Computed values

Formula & System & Functional & Remark & log₁₀ of the net reaction rate per surface site (s⁻¹) at 150 °C, side reactions ignored & log₁₀ of the net reaction rate per surface site (s⁻¹) at 250 °C, side reactions ignored & log₁₀ of the net reaction rate per surface site (s⁻¹) at 350 °C, side reactions ignored \\
\hline
amorphous SiO₂ surface with an OH density of 4.1 nm⁻² & reaction [C5H13O2Si]* + Ru(dmbd)(CO)3 → [C5H13O2Si]Ru(dmbd)(CO)2* + CO (Ru(dmbd)(CO)3 = tricarbonyl(2,3-dimethylbutadiene)ruthenium) at a full inhibitor layer of trimethoxy(propyl)silane (bound by Si(nPr)(OMe)3 + H* → SiC5H13O2* + CH4O; 2.8 per nm²), 1.45 nm² cell, gas at 10 Pa & transition-state theory on r2SCAN+rVV10 & not checked against measurements; one patch of a glass that a learned potential made; the slab has a lower form; with estimated vibrations & -21.5 & -18.1 & -15.7 \\